{"compound": "tetragonal Y5Sn3 (100)", "space_group": "I4/mcm, No. 140", "system": "11.9 Å thick layer", "method": "DFT (LDA)", "remark": "doubtful: it includes the strain energy of another functional's geometry", "surface energy γ [J m-2]": 1.3}
{"compound": "monoclinic In5Ga3N8", "space_group": "Pm, No. 6", "system": "V_In× (site 2 of 5), 32 atoms/cell", "method": "DFT (r2SCAN)", "theoretical largest energy gap near the Fermi level [eV]": 0.432, "theoretical E_LUMO − E_HOMO [eV]": 0.432}
{"compound": "majindeite (Mg2Mo3O8)", "system": "Fe_Mg (4-fold site), 1 of 4 replaced", "method": "AM05", "remark": "doubtful: this method may have relaxed the cell to another structure than the given one", "theoretical largest energy gap near the Fermi level [eV]": 0.362, "theoretical E_LUMO − E_HOMO [eV]": 0.000}
{"compound": "Mg6LaSc", "space_group": "P4/mmm", "system": "neutral Sc-on-La antisite, 32-atom cell", "method": "DFT-PBEsol", "electronic density of states near the Fermi level (within about 0.4 eV) [states/eV per atom]": 0.570}
{"compound": "rhombohedral Ti2PdN (11-20)", "space_group": "R-3m, No. 166", "system": "7.3 Å thick layer", "method": "hybrid DFT (HSE06)", "electronic density of states near the Fermi level (within about 0.2 eV) [states/eV per atom]": 0.467}
{"compound": "orthorhombic BiGaO3", "space_group": "Pnma, No. 62", "method": "hybrid DFT (HSE06)", "theoretical bandgap [eV]": 4.1}
{"compound": "rhombohedral NaSr3TaO6", "space_group": "R-3c, No. 167", "system": "V_Na×, 44 atoms/cell", "method": "DFT (r2SCAN)", "theoretical largest energy gap near the Fermi level [eV]": 4.397, "theoretical E_LUMO − E_HOMO [eV]": 0.000}
{"compound": "monoclinic Zn2Ag3", "space_group": "C2/m, No. 12", "method": "r²SCAN+SOC", "theoretical bandgap [eV]": 0.0}
{"compound": "tetragonal CuAl2O4", "space_group": "I41/amd, No. 141", "system": "P_Al, 1 of 8 replaced", "method": "DFT-PBEsol", "energy of substitution [eV]": 1.8}
{"compound": "MgHfZrZn", "space_group": "P4mm", "system": "(110) surface, 4.4 Å film", "method": "HISS+SOC", "remark": "doubtful: it includes the strain energy of another functional's geometry", "surface energy γ [J m-2]": 1.5}
{"compound": "Cd3Al2GaBi3Te3", "space_group": "Cm", "method": "hybrid DFT (HSE06)", "theoretical bandgap [eV]": 0.2}
{"compound": "Pt3In2", "space_group": "P63/mmc", "system": "Ni substituting for Pt, 1 in 24", "method": "DFT (r2SCAN)", "electronic density of states near the Fermi level (within about 0.4 eV) [states/eV per atom]": 0.221}
{"compound": "rhombohedral BaSrCl4 (11-20)", "space_group": "R-3m, No. 166", "system": "5.0 Å thick layer", "method": "DFT (r2SCAN)", "EA [eV]": 1.2}
{"compound": "ZnHfN2", "space_group": "P3m1", "system": "(11-20) surface, 6.5 Å film", "method": "DFT (r2SCAN)", "EA [eV]": 2.1}
{"compound": "hexagonal Ti3Ir2Sn3", "space_group": "P-62m, No. 189", "system": "Nb_Ti, 1 of 9 replaced", "method": "rev-vdW-DF2", "electronic density of states near the Fermi level (within about 0.4 eV) [states/eV per atom]": 0.715}
{"compound": "tetragonal K2MgCl2I2", "space_group": "I4/mmm, No. 139", "system": "H_i×, 35-atom supercell, referenced to the pure elements", "method": "hybrid DFT (HSE06)", "remark": "doubtful: it includes the strain energy of another functional's geometry", "formation energy E_f [eV]": 2.3}
{"compound": "monoclinic Bi3As5Te6", "space_group": "Pm, No. 6", "method": "DFT-PBEsol", "volume [Å3/atom]": 28}
{"compound": "rhombohedral Ba2AgSi (11-20)", "space_group": "R3m, No. 160", "system": "6.8 Å thick layer", "method": "hybrid DFT (HSE06)", "WF [eV]": 2.6}
{"compound": "LaNbO4", "space_group": "I41/a", "system": "Rh substituting for Nb, 1 in 8", "method": "hybrid DFT (HSE06)", "theoretical E_LUMO − E_HOMO [eV]": 2.735}
{"compound": "orthorhombic HfTi7C2N2", "space_group": "Pmm2, No. 25", "system": "V_C× (site 1 of 2), 36-atom supercell, referenced to the pure elements", "method": "DFT (r2SCAN)", "formation energy E_f [eV]": 2.9}
{"compound": "triclinic HfTi2N3", "space_group": "P-1, No. 2", "system": "V_N× (site 2 of 4), 24 atoms/cell", "method": "DFT (r2SCAN)", "mean outward relaxation of the nearest neighbours around the defect [angstrom]": 0.049, "maximum change in position of a host atom [angstrom]": 0.068}
{"compound": "trigonal Sc3AsS2 (10-10)", "space_group": "P-3m1, No. 164", "system": "12.9 Å thick layer", "method": "DFT (r2SCAN)", "surface energy γ [J m-2]": 1.3}
{"compound": "K2NiO2", "system": "slab model of the (110) surface, t ≈ 11 Å, outermost Ni atoms replaced with Co", "method": "hybrid DFT (HSE06)", "magnetic moment [μB per atom]": 0.5}
{"compound": "BaSr3Sn2Te6", "space_group": "P1", "method": "DFT-PBEsol", "ΔH_mix relative to Ba2SnTe3 (C2/c) and Sr2SnTe3 (C2/c) [meV per atom]": 5.037, "reciprocal of the direction-averaged inverse hole effective mass [m_e]": 0.672}